DFT results

CsRbLu2O4 (space group P-6m2); DFT (PBEsol); static dielectric constant ε0: 17
CdZnTe2 (space group Pmm2), -2% biaxial strain in the (001) plane; RS-DDH; calculated min. direct gap: 1.695 eV
YBiSbInO6 (space group R3), 2 GPa; evGW@r²SCAN; calculated min. direct gap: 4.672 eV
Ti-Fe-Au compound TiFe4Au (space group F-43m); DFT (r2SCAN) (remark: doubtful; without LO-TO splitting); maximum zone-center phonon frequency (no LO-TO splitting): 407 cm⁻¹